Calculated properties

HSE06 (partly with r²SCAN force constants) + T-matrix and Boltzmann transport gives Bi_In in bixbyite indium oxide (space group Ia-3) (In site with C2 symmetry, charge state +2, free-carrier scattering neglected, defect concentration 1 × 10²⁰ cm⁻³) (remark: the same calculation in r2SCAN missed its lab check on dopants that give free carriers; the defect's scattering is probably a little low) a κ_L (300 K, boundary MFP 20 nm) of 3.53 W/(m·K), a κ_L (300 K, boundary MFP 100 nm) of 5.71 W/(m·K) and a κ_L (300 K, boundary MFP 1000 nm) of 9.41 W/(m·K).